{"compound": "half-Heusler HfPtGe", "space_group": "#216", "system": "(110) facet, 8.6 Å thick film", "method": "PBEsol", "E_vac − E_F [eV]": 4.2}
{"compound": "NbIrSi", "space_group": "#62", "system": "(100) facet, 9.6 Å thick film", "method": "PBEsol", "E_vac − E_F [eV]": 4.9}
{"compound": "PtAu", "space_group": "#187", "system": "(11-20) facet, 7.0 Å thick film", "method": "PBE", "E_vac − E_F [eV]": 5.1}
{"compound": "WGeSi", "space_group": "I4mm", "system": "(100) surface, 8.2 Å film", "method": "PBE", "E_vac − E_F [eV]": 4.8}